Calculated properties

crystal  space group  case  functional  remark  result
*MoCl$_{5}$ → *MoCl$_{4}$ + *Cl on CO*-precovered Mo(110), 5.3 CO* nm⁻²  -  slab cell with a surface area of 1.12 nm²  r2SCAN+rVV10//rev-vdW-DF2  the same calculation in rev-vdW-DF2 missed its lab check on clean surfaces' barriers; any barrier to entering the layer is left out  apparent activation energy relative to the gas-phase reactant -5.75 eV
hexagonal La$_{2}$O$_{3}$ with a bare (0001) surface  -  F atom (bonded to 3 La of the surface) of reacted HF (split into F (on La) and H (on O)), adsorbed at an areal density of 0.83/nm²  r2SCAN on r2SCAN+rVV10 geometries  other products may be lower  Bader effective charge of fluorine in the ground state -0.83 e
vapor-phase ligand metathesis of TaH$_{2}$Cl$_{3}$ with SiH$_{4}$ giving TaH$_{3}$Cl$_{2}$ and SiH$_{3}$Cl  -  -  ωB97X-D3(BJ)  -  Δ$_{r}$S(298 K, 1 bar) 21.8 J/(mol K); ZPE correction to ΔH$_{rxn}$ -0.9 kJ/mol
amorphous oxide of Ga and Zn in the atomic ratio 1:1  -  O atom (bonded to 1 Ga and 3 Zn at 1.86 to 2.16 Å), defect-free, melt-quenched sample 7  LAK on r2SCAN geometries  such values missed their lab check; a learned potential made the glass  C_Q(¹⁷O) -3.01 MHz
an O vacancy near the interface of nitrided SiO2 on the polar faces of 4H-SiC  -  2.1 Å into the amorphous SiO2 from interface 1, the Si face, (0001), of 4H-SiC against nitrided SiO2, total charge 0, reaction: Si-Si + HF → Si-F + H-Si  HSE06 hybrid DFT  one path at one site in one model; an end point may not be fully relaxed; not checked against measurements  E$_{TS}$ − E$_{IS}$ 0.98 eV; activation energy for the reverse reaction, E$_{a}$,r 3.32 eV; ΔE$_{rxn}$ -2.34 eV
CuAu-I ordered In$_{0.5}$Ga$_{0.5}$As  P-4m2, tetragonal  S–vacancy complex (S$_{As}$–V$_{Ga}$), In and Ga in alternate (001) planes (the real alloy is mostly random), charge -2, atom: Ga with 1 S at 2.35 Å and 3 As at 2.46 to 2.48 Å, 2.4 Å from the defect  PBEsol ΔSCF on r2SCAN geometries  such values missed their lab check, which had only other elements; one k-point can split like atoms by about 0.3 eV  Ga 2p XPS chemical shift relative to the defect-free host -0.18 eV
monoclinic hafnium oxide  -  Y–F complex (Y$_{Hf}$–F$_{i}$), lowest-energy configuration for each charge state  DD-r2SCAN  not checked against measurements  relaxation volume for q = -2, E$_{F}$ at the VBM 12.0 Å³; trace of the relaxation volume tensor for q = -2, E$_{F}$ at the CBM 9.5 Å³; gradient of formation energy against tensile biaxial strain, (001) plane, charge -2, p-type limit (E$_{F}$ at VBM) -130 meV/%; strain derivative of the defect formation energy under uniaxial tension along [100], charge state -2, Fermi level at the VBM -99 meV/%
amorphous In-Ga-Zn oxide (In:Ga:Zn = 1:4:1)  -  In atom (bonded to 6 O; 3.44 Å from the defect) at an O vacancy holding one H (charge -1; as H on metal; the missing O was bonded to 3 Ga; nearest metals Ga at 1.7 Å, Ga at 1.7 Å, Ga at 1.7 Å, Ga at 3.5 Å and Ga at 3.7 Å)  r2SCAN meta-GGA  not checked against measurements; a learned potential made the glass; metals trap two of the electrons, and in HSE06 such forms are almost never as stable as charge +1; without the cell's charged background, about 0.2 eV higher per unit of positive charge; with the core hole its sign may differ  ΔE$_{B}$(In 1s, initial state) with respect to the pristine-film In average -0.41 eV; ΔE$_{B}$(In 1s, initial state) with respect to the same site in the defect-free cell -0.07 eV
OH-terminated amorphous SiO$_{2}$ (4.1 OH nm⁻²)  -  band of the bend of OH bonded to Si (mixed with the motion of the slab's own bonds; the 3rd highest in wavenumber of 3 such; one mode per cell) at the reacting site before the step O-H* + Si(nPr)(OMe)3 → O-Si(OMe)3* + C3H8, 1.5 nm² per periodic cell  GGA-PBEsol  not checked against measurements; one small patch, and a learned potential made the glass; less sure, as it couples to atoms that were held; rough, from few k-points  IR intensity per cell summed over both in-plane directions 360 km/mol
diffusion of the pair of substitutional S and a vacancy on Si sites along the coincidence interface of tetragonal MoSi2(110) with N-terminated TiN(111)  -  4:9 supercell match, relative rotation 0.1°, with the strain (0.9% and 0.6%) applied to TiN  GGA-PBEsol  the same calculation in r2SCAN missed its lab check; an idealized interface  segregation energy referenced to the identical defect in bulk MoSi$_{2}$ (negative values favor segregation) -1.22 eV
the reaction 2 MoCl5(g) + 5/2 N2H4(g) → Mo2N(s) + 2 N2(g) + 10 HCl(g)  -  -  RPBE//rev-vdW-DF2  this method missed its lab check, putting depositions too far uphill  ΔE$_{elec}$ of reaction -0.47 eV; free energy change of the reaction at 200 °C, 1 bar of each gas -6.29 eV; free energy change of the reaction at 300 °C, 1 bar of each gas -7.26 eV; free energy change of the reaction at 400 °C, 1 bar of each gas -8.23 eV
gas-phase dissociation NbF5(PMe3)⁺ (in loosely held pieces) → NbF5 + PMe3⁺  -  -  ωB97M-V//ωB97X-D3(BJ)  not checked against measurements  ΔE of dissociation at 0 K 0.31 eV
the aqueous equilibrium [Ag(SO4)(H2O)3]⁻ + SO4²⁻ ⇌ [Ag(SO4)2]³⁻ + 3 H2O  -  ligand, in any protonation state: sulfate  ωB97M-V/C-PCM//B3LYP-D4 with no outer waters  the same calculation in ωB97M-V/SMD missed its lab check; a structure keeps a stray imaginary mode  log10 of the stability constant at 25 °C 2.0
tetragonal (P42/nmc) HfO$_{2}$ with uncompensated O vacancies on 1.56% of the O sites  -  epitaxially constrained to the polar phase's 0% biaxially strained (001) plane, in its own most stable orientation, Hf$_{32}$O$_{63}$ cell  GGA-PBEsol  the same calculation in r2SCAN+rVV10 missed its lab check  ΔE vs. polar Pca21 film 78.1 meV per formula unit
alpha-alumina  -  La–La complex (La$_{Al}$–La$_{Al}$), lowest-energy configuration for each charge state  r2SCAN meta-GGA  not checked against measurements  relaxation volume for q = -1, E$_{F}$ at the VBM 39.0 Å³; trace of the relaxation volume tensor for q = -1, E$_{F}$ at the CBM 31.0 Å³
the reaction Ir(CH2CHCH2)(CO)* → Ir(CO)* + CH2CHCH2* on Ir(100)  -  -  rev-vdW-DF2  this method puts whole depositions too far uphill  energy of reaction with all species adsorbed separately -0.03 eV
polar orthorhombic (Pca21) HfO$_{2}$ with Sc on 6.25% of the cation sites and V on 6.25% of the cation sites  -  cell and ions relaxed to zero stress, single Hf$_{28}$Sc$_{2}$V$_{2}$O$_{64}$ SQS cell, single-domain state, 1 along the long axis, 3 along P measured from the fluorite phase  DFT-LDA  not checked against measurements  stiffness tensor element c$_{44}$ 88 GPa; stiffness tensor element c$_{55}$ 88 GPa; stiffness tensor element c$_{66}$ 132 GPa
(2×1) phase of Cl-covered Ge(001)  -  reaction Ge2H6(g) + Cl* → GeH3* + GeH3Cl(g) (exchange with a surface group; the two bonds swap partners) at a surface Sn atom next to Ge, in-plane supercell area 2.56 nm²  ωB97M-V//r2SCAN+rVV10 with a CCSD(T) cluster correction  not checked against measurements; other bonds change too  activation energy from the adsorbed state 1.83 eV; apparent activation energy (TS relative to the separated reactants) 1.41 eV; reverse activation energy from the adsorbed products 2.13 eV; overall reaction barrier, maximum energy rise from any state to a subsequent state, including product desorption 1.83 eV
reaction Ta(N(CH3)2)5(NH)* + H* → Ta(N(CH3)2)4(NH)* + HN(CH3)2* on N-terminated ε-TaN(10-11)  -  -  rev-vdW-DF2  -  Ta–N distance in the transition state, breaking bond 3.12 angstrom; nitrogen-hydrogen distance in the activated complex (bond being formed) 1.38 angstrom; ν‡ (magnitude of the imaginary frequency, fixed slab) 1141 cm-1; net Bader charge of the adsorbate at the transition state -1.11 e; ZPE correction to the forward barrier -0.07 eV
m-zirconia  -  C–Ti complex (C$_{O}$–Ti$_{Zr}$), charge -1, spin 1/2, on the O site with 4 Zr at a mean 2.21 Å, about C1 symmetry, nucleus: Zr with 6 O at 2.04 to 2.32 Å and 1 C at 2.26 Å, 2.26 Å from the atom with the most spin  HSE06 hybrid DFT  this charge is never the stable one  spin density integrated over the atom's Voronoi cell 0.028 electrons; PAW-sphere s spin population of the atom 0.004 electrons; p-projected spin magnetization within the atom's PAW sphere 0.002 electrons; N$_{d}$↑ − N$_{d}$↓ in the atom's PAW sphere 0.012 electrons; f-projected spin magnetization within the atom's PAW sphere 0.001 electrons
single Pd adatom at an A step (with a square microfacet) of Ti(0001)  -  -  r2SCAN+rVV10  -  energy at the lower step edge relative to the terrace -0.653 eV
amorphous In-Zn oxide (In:Zn = 1:2)  -  Zn atom (bonded to 4 O; 2.43 Å from the defect) at interstitial H (charge -1; as a hydroxyl; nearest metals Zn at 2.4 Å, Zn at 2.4 Å, Zn at 2.4 Å, Zn at 2.4 Å and In at 2.5 Å)  LAK on r2SCAN geometries  such values missed their lab check; a learned potential made the glass; it may ionize in a larger cell; metals trap two of the electrons, and in HSE06 such forms are almost never as stable as charge +1  zinc-67 quadrupolar coupling C_Q 22.3 MHz
OH-terminated amorphous InGaZnO$_{4}$ (6.9 OH nm⁻²)  -  band of the skeletal bend at Si bonded to Cl, two O and Si (mixed with the symmetric Si-Cl stretch of Cl bonded to Si; one mode per cell) at the reacting site after the step O-Si(SiCl3)Cl2* + H2O → O-Si(SiCl3)Cl(OH)* + HCl (earlier: Si2Cl6 binds at O-H and loses Cl as HCl; SiCl3 = trichlorosilyl), 1.2 nm² per periodic cell  GGA-PBEsol  not checked against measurements; one small patch, and a learned potential made the glass; another conformer than in r2SCAN+rVV10; the product may have lower forms; rough, from few k-points  IR intensity per cell summed over both in-plane directions 99 km/mol
elementary step Al(CH$_{3}$)$_{3}$Cl* + NiCl* → Al(CH$_{3}$)$_{2}$Cl* + Ni(CH$_{3}$)Cl* on Al-terminated Ni$_{2}$Al$_{3}$(10-11)  -  -  harmonic transition-state theory on RPBE//rev-vdW-DF2  the barrier may be far too high, as the path may not begin at the reactant's lowest pose; only an estimate, as no saddle converged  log10(k$_{f}$/s⁻¹) at 200 °C, per site at unit coverages -11.6; log10(k$_{f}$/s⁻¹) at 300 °C, per site at unit coverages -7.9; log10(k$_{f}$/s⁻¹) at 400 °C, per site at unit coverages -5.3; lg(k$_{rev}$/s⁻¹) at 300 °C, site-normalised, unit coverages -10.0
4H-SiC  P63mc  N on C's site next to a vacancy of C, on the hexagonal site of C and the quasi-cubic site of C, net spin 0 μB at charge +1 and 1 μB at charge 0, in a metastable form at charge 0  HISS  this method missed its lab check  (0/+1) CTL above the VBM 2.59 eV; (0/+1) CTL below the CBM 1.09 eV
the reaction Ta(CH3)3Cl* → Ta(CH3)2Cl* + CH3* on Al-terminated Al3Ta(110) precovered with 2.9 C2H5 per nm²  -  1.4 nm² cell  rev-vdW-DF2  the saddle has no imaginary mode on a rigid slab  Ta–C distance in the transition state, breaking bond 3.76 angstrom; net Bader charge of the adsorbate at the transition state -1.58 e; ZPE correction to the forward barrier -0.04 eV
h-BN  P63/mmc  N on B's site next to N on B's site, at the measured lattice, charge -1, spin 1/2, about C1 symmetry  DD-PBE0 on HSE06 geometries  a lower, rearranged state exists  total spin population on the B atoms 0.13 electrons; total spin population on the N atoms 0.87 electrons
Cl_i in a-In-Ga-Zn-O (In:Ga:Zn = 1:2:1)  -  relative to ½Cl$_{2}$ with E$_{F}$ at the conduction band minimum, for a site whose q = -1 configuration is chloride, Cl bridging Ga at 2.39 Å and Zn at 2.43 Å  HISS  a learned potential made the glass; not checked against measurements; one site in one model; includes a lasting rearrangement of the glass  charged-state formation energy (q = -1) -1.33 eV
clean GaN(10-10) slab  -  surface Ga atom (bonded to 3 N, and to N of the adsorbate; level with the adsorbate-free surface's top heavy atom; Ga-N 1.91 to 1.96 Å, Ga-adsorbate N 2.03 Å) beside the adsorbed product of the step NH3 → NH2* + H* (NH3 dissociates at a bond to H), adsorbed at an areal density of 1.01/nm²  r2SCAN on r2SCAN+rVV10 geometries  the product may have lower forms  Bader effective charge of gallium in the ground state 1.63 e; Bader atomic charge q(Ga) in the core-hole final state, hole charge counted 1.92 e
ordered Hf$_{0.5}$Zr$_{0.5}$O$_{2}$  P2$_{1}$, monoclinic  Ta substitutional on Hf, atomically ordered alloy  r2SCAN with HSE06 band edges  spin-orbit coupling matters here, and is left out; less sure for a partly filled d or f shell; an unsure finite-size correction; the carriers may be the host's own; a charge may not be stable; the host's gap may be too narrow; this method missed its lab check  (-5/-3) CTL above the VBM 5.25 eV; (-5/-3) CTL below the CBM 0.46 eV
diamond cubic silicon  -  Sn–Ni complex (Sn$_{Si}$–Ni$_{i}$), spin magnetic moments of 1 and 0 μB in charge states +1 and 0, respectively  DD-r2SCAN  the pair isn't bound at some charges  ΔQ (+1/0) 1.71 amu^½ Å; largest atom displacement on changing charge state, +1/0 0.19 angstrom
bilayer of GaSe-type Ga2SSe (S-Ga-Ga-Se from the bottom) on HfS2 in AbC AccA stacking  -  stacking notation starts at the bottom, capitals mark anions, common in-plane lattice imposed on the layers  r2SCAN+rVV10  not checked against measurements  valence band maximum with respect to the top-side vacuum level, at 0.17 of the Γ→K distance -6.084 eV; layer 1 character of the valence-band maximum (bottom layer = 1) 12 %; layer 2 character of the valence-band maximum (bottom layer = 1) 88 %; conduction band minimum at M relative to the top vacuum level -4.877 eV; fraction of the CBM state localized on layer 1 from the bottom 99 %; fraction of the CBM state localized on layer 2 from the bottom 1 %